Calculated properties

Within optB86b-vdW, Ba3Sc2O5Cl2 (I4/mmm) is found to have a formation energy per atom of -3.31 eV/atom.
Within hybrid DFT (HSE06), Li3NiOF3 (P4/mmm) is found to have a formation energy per atom of -2.61 eV/atom.
NaAsSe2 (Cc) was studied in DFT (r2SCAN), where its formation energy per atom equals -0.65 eV/atom.
BeV2SiO8 (P-4) was studied in DFT (r2SCAN), where its formation energy per atom equals -2.67 eV/atom.
Sr2ZrTiO6 (I4/m) was studied in DFT (r2SCAN), where its formation energy per atom equals -3.51 eV/atom.
dolomite-type BaTi(BO3)2 (R-3) was studied in DFT (r2SCAN), where its formation energy per atom equals -3.05 eV/atom.
Within DFT (r2SCAN), TiO2 (I4/mmm) is found to have a formation energy per atom of -3.28 eV/atom. As measured, TiO2 (rutile, P42/mnm) has a formation enthalpy of -225 kcal/mol (298 K).
KMnH3 (P63/mmc) was studied in DFT (r2SCAN), where its formation energy per atom equals -0.16 eV/atom.
AgMnSbBr6 (P312) was studied in r2SCAN+U+rVV10, where its formation energy per atom equals -0.79 eV/atom.
Within r2SCAN+rVV10, NbMo2Te5I (R3m) is found to have a formation energy per atom of -0.38 eV/atom.
TlFe(SeO4)2 (P321) was studied in r2SCAN+U, where its formation energy per atom equals -0.99 eV/atom.
Within hybrid DFT (HSE06), MgGeP2 (P-4m2) is found to have a formation energy per atom of -0.32 eV/atom.
Within DFT (PBEsol), AuScO2 (R-3m) is found to have a formation energy per atom of -2.26 eV/atom.
Within DFT (r2SCAN), Cs2KPd3Tl4 (R3m) is found to have a formation energy per atom of -0.17 eV/atom.
Ti2NiP2 (Pmn21) was studied in DFT (PBEsol), where its formation energy per atom equals -1.17 eV/atom.
Within DFT (PBE), YReB4 (Cmmm) is found to have a formation energy per atom of -0.59 eV/atom.